First-principles data

Compound	Theory	Remark	Schottky barrier to the conduction band [eV]	Schottky barrier to the valence band [eV]
TiSi2 on CdSe(0001)	r2SCAN with HSE06 band edges	this method failed a lab check: a barrier's change between two contacts on one III–V crystal; this method failed a lab check: a barrier's change between two nitrides or other such compounds on Si or Ge	-0.182	1.60
cubic TiC (100)/cubic Ge (100)	r2SCAN+rVV10 with HSE06 band edges	this method failed a lab check: a barrier's change between two metals on one substrate	0.492	0.179
B2 HoRh (111)/cubic Rb2O (111)	r2SCAN+rVV10 with HSE06 band edges	this method failed a lab check: a barrier's change between two metals on one substrate; 4f levels left out	-0.0503	2.80
hexagonal Ta2GaC (0001)/hexagonal AlN (0001)A	r2SCAN+rVV10 with HSE06 band edges	this method failed a lab check: a barrier's change between two metals on one substrate	2.41	3.23